Formula; Symmetry; Functional; Remark; Result
Ta3WAs4; C2; LDA; doubtful: it includes the strain energy of another functional's geometry; formation enthalpy -0.44 eV atom⁻¹
Rb₂TlPO₄; Imm2, No. 44; evGW@r²SCAN; -; computed VBM–CBM gap 6.53 eV